DFT results

PBEsol ΔSCF on r2SCAN+rVV10 geometries run on uncovered (110) face of molybdenum, surface Mo atom (bonded to 10 Mo, and to N of the adsorbate; level with the adsorbate-free surface's top heavy atom; one of 2 alike) beside reacted NF3 (split into N (on Mo) and 3 × F (on Mo)), surface coverage 0.89 nm⁻² (remark: its lab check passed, but had no case like this; other products may be lower) finished: Mo 3d5/2 binding energy (referenced to the Fermi level, calibrated to one measured line) = 227.88 eV, Mo 3d5/2 binding energy shift relative to the substrate peak = -0.01 eV